Computed values

- Fe2CoNi [P2/m, #10]: DFT-PBEsol density of states within about 0.2 eV of the Fermi level 1.016 states/eV per atom, mean Fermi velocity 2.613 10⁵ m/s, spin polarisation near the Fermi level -36.24 %, largest spin moment on one atom 2.395 μB
- Sc4Co4Ge7 [I4/mmm]: DFT-PBE lattice constant a 13.26 Å, lattice constant c 5.238 Å
- α-MnTe [P63/mmc], -3% biaxial strain in the (0001) plane, other dimensions held: DFT (LDA) mean Fermi velocity 3.106 10⁵ m/s, largest spin moment on one atom 3.891 μB [measured: unstrained MnTe (NiAs type, P63/mmc): ordered moment 5 μB (for Mn)]
- RuIn3 [P42/mnm], +3% uniaxial strain along [001], other dimensions held: DFT (r2SCAN) mean distance to the nearest neighbour 2.690 Å, shortest distance from In to its first shell of neighbours 2.653 Å, longest distance from In to its first shell of neighbours 2.822 Å
- BaNCTeCl [P21/m], +1.2% biaxial strain in the (100) plane: PW91 mean electron mass 1.49 electron masses
- BiAs [R3m, #160], using the SbAs cell parameters: r²SCAN+rVV10 density of states within about 0.2 eV of the Fermi level 0.048 states/eV per atom
- ordered In0.5Al0.5Sb [P3m1, #156], shear strain of +3.6% between the [11-20] and [0001] directions: GW (G₀W₀@LDA) theoretical smallest direct gap 0.795 eV
- Sn2Ge3C7 [P3m1, #156]: rSCAN energy of formation 1.05 eV per atom
- GaInAsSb [Pmm2], +1% uniaxial strain along [010]: DFT-PBE energy relative to the unstrained cell 0.638 meV/atom, uniaxial stress, positive in tension 0.709 GPa
- Ca2Pb3Sn3 [P-4m2, #115]: PET-MAD-S 1.6 (machine-learned potential) energy of formation -0.37 eV per atom
- Rb4AgInH8 [Cmmm, #65]: WC density of states within about 0.4 eV of the Fermi level 0.331 states/eV per atom
- Sc2InN3 [P-3m1, #164]: HSEsol theoretical smallest direct gap 3.336 eV
- CoCuGe2 [Pmn21], -0.5% biaxial strain in the (100) plane: DFT-PBEsol lattice constant a 3.500 Å, lattice constant b 5.310 Å, lattice constant c 5.779 Å, density 8.280 g/cm³, mean distance to the nearest neighbour 2.343 Å, shortest distance from Ge to its first shell of neighbours 2.323 Å
- MgSiO3 [C2/m], +2.25% uniaxial strain along [010], other dimensions held: DFT-PBE hole mass (harmonic mean over directions) 2.673 m_e, energy relative to the unstrained cell 5.433 meV/atom, uniaxial stress, positive in tension 7.293 GPa
- RuRh [Cmmm, #65], using the RuAg cell parameters: DFT-PBE net moment 0.39 μB per atom
- 15R-SiC [R3m, #160], +1% (0001) biaxial strain, out-of-plane dimension fixed: hybrid DFT (HSE06) theoretical smallest direct gap 4.284 eV [measured: unstrained SiC (cubic, F-43m): smallest direct gap 6.0 eV (300 K)]
- Si5Ge7P16 [P1]: DFT (r2SCAN) volume 21.2 Å³ per atom
- Sb2Te3, sheet: r²SCAN+SOC ionization potential 5.08 eV
- ordered AlIn0.5Ga0.5O3 [P-6m2, #187]: rSCAN (remark: doubtful: it includes the strain energy of another functional's geometry) energy of formation -2.28 eV per atom
- ordered PbS0.25Se0.75 [P4/mmm, #123]: PET-OMat-S (machine-learned potential) (remark: without LO-TO splitting) top optical phonon 169 cm⁻¹
- MnPt2CoB2 [Cm, #8]: DFT-PBEsol net moment 0.66 μB per atom
- Pd3Bi2AlCl2 [I-4m2, #119], pressurized to 0.5 GPa: PBE+D3(BJ) lattice constant a 3.612 Å, lattice constant c 26.40 Å, density 8.051 g/cm³, mean distance to the nearest neighbour 2.695 Å, shortest distance from Cl to its first shell of neighbours 2.769 Å, longest distance from Cl to its first shell of neighbours 2.769 Å
- Si-XII: SCC-DFTB (tight binding) bulk modulus 100 GPa [measured: bulk modulus 108 GPa (Si-XII (r8), pressure derivative fixed at 5, compression)]
- Er2Cr3Ge [Ama2]: DFT-PBE volume 17.5 Å³ per atom